Simulation summary

compound & space group & case & theory & WF [eV] \\
\hline
Fe₃YSi₂ & P6/mmm, #191 & (202̄1) face & r²SCAN & 3.75 \\